[r2SCAN+rVV10] cesium hexafluoroaurate (CsAuF6) [R-3m], (11-20) slab, 12.1 Å film: electron affinity (EA) = 6.34 eV
[PBEsol+D3(BJ)] Cs2TeI4 (101) surface [I4/mmm], 19.3 Å film: electron affinity (EA) = 3.25 eV
[HSE] YCuOSe (100) surface [P4/nmm], 7.7 Å film: electron affinity (EA) = 2.24 eV
[MGGAC] vanadyl phosphate (VPO5), neutral vanadium-on-P antisite defect in a sheet, 28-atom cell: electron affinity (EA) = 6.19 eV